First-principles data

Formula  Symmetry  Case  Functional  Remark  Change in volume per atom [%]
Ca2Cu3ZnGa4  P-4m2  Ge substituting for Ga (site 3 of 3), 1 in 16  r2SCAN  -  -0.166
Mo₂CrS₂Se₄  P3m1  As substituting for Se (AsSe) (site 2 of 4), 1 in 16  r2SCAN+rVV10  doubtful  2.243
TiS3  P21/m  Re substituting for Ti, 1 in 8  r2SCAN+D3(BJ)  doubtful  -0.597
Al₇PAs₆  Cm  Ge substituting for As (GeAs) (site 6 of 6), 1 in 18  r2SCAN  -  0.304
SrMg5  P6/mmm  Pb substituting for Mg (6-fold site), 1.67% Pb  r2SCAN  -  0.135
4Hc-TaSe₂  P6₃mc  Ti substituting for Ta (TiTa) (site 1 of 2), 1 in 16  r2SCAN+D3(BJ)  doubtful: the cells may differ in a second way, such as a distortion that only some of them made, so their differences needn't come from the stated change  0.243
gamma-WO₃  -  Zr substituting for W (ZrW) (site 2 of 2), 1 in 8  r2SCAN  doubtful: the cells may differ in a second way, such as a distortion that only some of them made, so their differences needn't come from the stated change  7.883
Ag3ZnIn3  P63/mmc  Li substituting for Zn, 1 in 4  r2SCAN  -  -0.326